Calculated properties

Q: What does DFT-PBEsol give for Mo₄Ti₃Ta (space group Pmmm, no. 47)?
A: The Debye temperature from elastic wave velocities is 263.0 K.

Task: estimate the PBEsol+D3 result for Ba2Sr2Bi2O (space group I4/mmm).
Answer: Debye temperature from elastic wave velocities 190.8 K

Task: estimate the DFT-PBEsol result for Cd₃BeSTe₃ (space group R3m, no. 160).
Answer: Debye temperature from elastic wave velocities 195.4 K

Q: What does DFT-r2SCAN give for AlPSSe3 (space group P1)?
A: The Debye temperature from elastic wave velocities is 236.6 K.

Task: estimate the DFT-HSE06 result for W3Ni2 (space group C2/m).
Answer: Debye temperature from elastic wave velocities 373.0 K

Task: estimate the DFT-r2SCAN result for hcp potassium metal.
Answer: Debye temperature from elastic wave velocities 95.14 K
Experimentally, K (phase not stated) has a Debye temperature of 91 K (metallic K).

Task: estimate the DFT-PBEsol result for Sn11C (space group P3m1).
Answer: Debye temperature from elastic wave velocities 193.1 K

Task: estimate the PET-OMat-S (machine-learned potential) result for Al₂Ga₂InP₅ (space group Cm, no. 8).
Answer: Debye temperature from elastic wave velocities 416.2 K

Q: What does DFT-PBEsol give for ScGa2AlN4 (space group P2/m)?
A: The Debye temperature from elastic wave velocities is 751.2 K.

Task: estimate the DFT-HSE06 result for Al₅MoTi₂ (space group Pmm2, no. 25).
Answer: Debye temperature from elastic wave velocities 579.3 K

Task: estimate the DFT-PBEsol result for TaCaN₂ (space group R3̄m, no. 166).
Answer: Debye temperature from elastic wave velocities 611.7 K

Q: What does DFT-r2SCAN give for SnZrO₄ (space group P2₁/c, no. 14)?
A: The Debye temperature from elastic wave velocities is 570.5 K.

Q: What does BLYP+U give for HgBe₃S₃Se (space group P3m1, no. 156)?
A: The Debye temperature from elastic wave velocities is 369.3 K.

Q: What does DFT-PBEsol give for AlCuRu₂ (space group P4/mmm, no. 123)?
A: The Debye temperature from elastic wave velocities is 482.1 K.

Task: estimate the DFT-PBEsol result for PdPtMg₂ (space group P4/mmm, no. 123).
Answer: Debye temperature from elastic wave velocities 318.4 K

Q: What does DFT-HSE06 give for Sc₂SbS (space group R3̄m, no. 166)?
A: The Debye temperature from elastic wave velocities is 403.0 K.